DFT results

Calculations on Mo(321) with adsorbed AlCl₃ with rev-vdW-DF2 (remark: this method missed its lab check; some starts fell apart, so it may be short-lived) yield an adsorption energy (negative if bound) of -3.52 eV and a formation energy (against Al(s), HCl(g) and H2(g)) of -6.53 eV. Calculations on atomic F on Cl/Si(100)-(2×1) with a single Cl bonded to every dimer atom (coverage of 0.85 × 10¹⁴ cm⁻²) with RPBE-D3//r²SCAN+rVV10 (remark: not checked against measurements; a bond of the surface opens) yield an adsorption energy (negative if bound) of -3.51 eV and an adsorption energy (against half a free F2 molecule) of -2.53 eV. Calculations on MeOH adsorbed on α-quartz SiO2(0001) with 9.7 geminal silanols per nm² (non-dissociative adsorption, θ = 0.70 nm⁻²) with HSE06-D3//r²SCAN+rVV10 (remark: the same calculation in r2SCAN+rVV10 missed its lab check) yield an adsorption energy (negative if bound) of -0.63 eV. With rev-vdW-DF2//r²SCAN+rVV10, we obtain for SiF$_{4}$ adsorbed on the hydroxylated (0001) surface of α-Al$_{2}$O$_{3}$, with 15.3 bridging OH groups per nm² (non-dissociative adsorption, θ = 0.73 nm⁻²) (remark: not checked against measurements; a bond of the surface opens) an adsorption energy (negative if bound) of -0.63 eV. With vdW-DF2, we obtain for acetic acid adsorbed on TiN(111), with a full layer of NH in the places of the next N (non-dissociative adsorption, θ = 1.08 nm⁻²) (remark: not checked against measurements; an idealized termination) an adsorption energy (negative if bound) of -0.39 eV. With r²SCAN+rVV10, we obtain for O3 adsorbed on bare bixbyite In2O3(111) (coverage 0.56 per nm², intact) (remark: the program warned about an electronic state; at best metastable, as a reacted form is lower in r2SCAN+rVV10) an adsorption energy (negative if bound) of -1.21 eV. With RPBE-D3//r²SCAN+rVV10, we obtain for HfCl$_{4}$ on clean β-Si$_{3}$N$_{4}$(0001) (non-dissociative adsorption, θ = 0.67 nm⁻²) (remark: not checked against measurements; partly dissociated, with a bond stretched by over 18%; the surface is metastable, as it has a lower form) an adsorption energy (negative if bound) of -4.82 eV. Calculations on hexafluorobutadiene adsorbed on a free monolayer of MoS2, with one top S in 16 missing (non-dissociative adsorption, θ = 0.72 nm⁻²) with RPBE-D3//r²SCAN+rVV10 (remark: not checked against measurements) yield an adsorption energy (negative if bound) of -0.37 eV.